DFT results

Task: estimate the vdW-DF-cx result for Li2NbBiO6 (space group No. 148).
Answer: harmonic average of the effective mass of holes over crystal directions 2.226 m₀

Q: What does PBE+U give for ordered Cd0.25Zn0.75O (space group No. 38)?
A: The harmonic average of the effective mass of holes over crystal directions is 0.559 m₀.

Q: What does PBE give for ordered Ga0.5Al0.5Sb0.25As0.75 (space group No. 8)?
A: The harmonic average of the effective mass of holes over crystal directions is 0.113 m₀ and the GaAlSb2–GaAlAs2 mixing energy (Cm endmembers as reference) is 12.48 meV atom⁻¹.

Task: estimate the r2SCAN result for K2Pb2Si2O7 (space group P-3) (remark: doubtful).
Answer: harmonic average of the effective mass of holes over crystal directions 2.598 m₀

Q: What does PBEsol give for ZrTi3S7O (space group No. 8)?
A: The harmonic average of the effective mass of holes over crystal directions is 1.309 m₀.

Task: estimate the PBE result for Sc3BiO4Se2 (space group No. 38).
Answer: harmonic average of the effective mass of holes over crystal directions 0.726 m₀ and ω_max(Γ) of the simulation cell 627.4 cm^-1

Task: estimate the r2SCAN result for ScNbO4 (space group No. 15) (remark: doubtful).
Answer: harmonic average of the effective mass of holes over crystal directions 2.529 m₀

Task: estimate the PBEsol result for ordered TlAl0.5In0.5Se2 (space group No. 121).
Answer: harmonic average of the effective mass of holes over crystal directions 0.453 m₀, Hill-averaged shear modulus G_H 15.35 GPa, VRH Young's modulus 39.73 GPa, ω_max(Γ) of the simulation cell 347.3 cm^-1, ν_H 0.294 and polycrystalline P-wave velocity 2.765 km/s